Calculated properties

KNOF₂ (100) surface in Pnma, 10.3 Å film / DFT (PBEsol) / electron affinity 3.42 eV
Al₂AgAu₂Ca (11-20) surface in P-3m1, 8.9 Å film / r2SCAN meta-GGA / surface energy 1.07 J/m²
Pt₁₁PdTe₆ in Cm, middle pair / optB88-vdW / density of states within about 0.4 eV of the Fermi level 0.465 states/eV per atom
wurtz-stannite CdAg₂SiS₄, Nb_Cd defect, 1 in 4 / HSE06 hybrid DFT (remark: doubtful: it includes the strain energy of another functional's geometry) / substitution energy 1.72 eV
Sn₂Al₂La₃ (100) surface in Immm, 11.0 Å film / r2SCAN meta-GGA / work function 3.51 eV
FeNbSe₂ in P2₁/c, Ru_Fe defect, 1 in 8 / HSEsol / net spin moment of the cell 15.22 μB / largest spin moment on one atom 3.174 μB
InZn₃Ca₄ (100) surface in I4/mmm, 13.0 Å film / r2SCAN+D3(BJ)-ATM / surface energy 0.87 J/m²
TaTi₂ZrN in P4/mmm / HSE06 hybrid DFT / volume 15.5 Å³ per atom